Task: estimate the rev-vdW-DF2//r²SCAN+rVV10 result for the etch step (*Ge)SiBr3 + Br(g) → *Ge• + SiBr4(g) (Br• breaking the last Si-Ge back bond, from the Si side) on Ge(111), with one H on each top Ge atom (1.25 nm² cell) (remark: not checked against measurements; without the halogen atom's spin-orbit coupling).
Answer: most favorable ΔE_r among the sites examined, with reactants and products both at infinite separation -1.06 eV

Task: estimate the r²SCAN+rVV10//rev-vdW-DF2 result for CF3CHO* → CF3CO* + H* on Rh(100) (remark: not checked against measurements).
Answer: energy of reaction with all species adsorbed separately -0.72 eV

Task: estimate the RPBE//rev-vdW-DF2 result for the reaction Zr(C2H5)Cl3* + H* → ZrCl3* + C2H6* on Al-terminated D023-ZrAl3(110) (remark: this method puts whole depositions too far uphill).
Answer: energy of reaction with all species adsorbed separately -0.21 eV

Task: estimate the rev-vdW-DF2 result for the reaction Ir(cod)(Cp)* + O* → Ir(Cp)* + cyclo[CH(O)CH2CH2CHCHCH2CH2CH]* on Ir(100) (cod: 1,5-cyclooctadiene) (remark: this method puts whole depositions too far uphill).
Answer: energy of reaction with all species adsorbed separately -2.79 eV

Q: What does RPBE//r²SCAN+rVV10 give for the ligand transfer Cl* + Zn(C2H5)2 → C2H5* + ZnCl(C2H5), which hands C2H5 to a top Ga atom (originally bonded to 3 N and 2 Cl) on Cl-covered GaN(0001) having three Cl atoms for each four uppermost Ga (1.05 nm² cell) (remark: not checked against measurements; other bonds change too; the polar slab has an unscreened field)?
A: The reaction energy from the separated reactants to the separated products is -0.02 eV and the desorption energy of the product molecule is -1.20 eV.

Q: What does r²SCAN+rVV10 give for the etch step *Ru + *F → RuF(g) (the Ru is an adatom, and takes F from the terrace) on RuAl(110) with 1.0 F per nm² on its terrace (1.00 nm² cell) (remark: not checked against measurements; its electronic state is in doubt; r2SCAN+rVV10's magnetism here may be an artefact)?
A: The reaction energy to the adsorbed products, before desorption is -0.18 eV.

Q: What does RPBE//rev-vdW-DF2 give for the reaction Cu(dmap)* → Cu(CH3N(CH3)CH2C(CH3)O)* + H* on Al/Cu-terminated θ-CuAl2(101) (dmap: 1-dimethylamino-2-propoxide) (remark: this method puts whole depositions too far uphill)?
A: The energy of reaction with all species adsorbed separately is 1.02 eV.

Q: What does r²SCAN+rVV10//rev-vdW-DF2 give for Si2H6(ads) → 2 SiH3(ads) on Mo(110) with 7.1 preadsorbed F atoms per nm² (1.12 nm² cell) (remark: not checked against measurements; the layer rearranges into a higher form than its reference, and a lower one may exist; an adsorbate has partly split; an adsorbed state may be short-lived; it may split as it lands)?
A: The energy of reaction with all species adsorbed separately is 0.01 eV.

Q: What does RPBE//rev-vdW-DF2 give for the surface step NH3* + O* → NH2* + OH* on the Mo/Si-terminated (110) surface of tetragonal MoSi2 (remark: not checked against measurements)?
A: The energy of reaction with all species adsorbed separately is 0.54 eV.

Q: What does RPBE//rev-vdW-DF2 give for *CH3CH2OH → *CH2CH2OH + *H on PF3*-precovered Ru(0001), 2.9 PF3* nm⁻² (1.02 nm² cell) (remark: not checked against measurements)?
A: The energy of reaction with all species adsorbed separately is 0.28 eV.